1. CaGeAs in Cmcm: HSE06 hybrid DFT calculated band gap 0.00 eV
2. LiCa₃CuO₆ in R3̄c: HSE06 hybrid DFT calculated band gap 1.72 eV
3. Cs₇AsTe₂ in Cm: HSE06 hybrid DFT calculated band gap 0.97 eV
4. Sr₁₀Sb₂Te₇ in R3̄m: G0W0 with spin-orbit coupling calculated band gap 1.98 eV
5. CdSiN₂ in Pna2₁: HSE06+D3 calculated band gap 3.00 eV
6. Ti₇In₂B₁₂ in P6̄m2: r2SCAN meta-GGA calculated band gap 0.00 eV
7. CuAu₇(SeO₃)₈ in P1̄: HSE06 hybrid DFT calculated band gap 0.90 eV
8. Sr₅Nb₂O₁₀ in C2: HSE06 hybrid DFT calculated band gap 4.12 eV